{"formula": "InGaZnO4 quenched into the amorphous state at 3 K ps⁻¹", "case": "O atom (bonded to 1 In, 1 Ga and 1 Zn at 1.81 to 2.17 Å), quenched structure 4, no defects", "xc": "DFT-r2SCAN", "remark": "such values missed their lab check; a learned potential made the glass", "¹⁷O quadrupole coupling C_Q (eQV_zz/h) [MHz]": 5.70, "ηQ": 0.46}